interstitial O near the interface of SiO2 on 4H-SiC(11-20), 0.8 Å into the amorphous SiO2 from interface 1, bonded to 2 Si at charge +1, bonded to 2 Si at charge -2
functional: HSE
remark: one site in one model; the defect moves or rebonds away from this site; a charge may be bound only by the small cell; this method missed its lab check; includes rebonding
fixed-geometry +1 → 0 level above the valence-band edge of 4H-SiC: 2.07 eV
structural relaxation energy after vertical charging, q = +1 to q = 0: 1.92 eV
mass-weighted displacement ΔQ between charge states +1 and 0: 6.8 amu^½ Å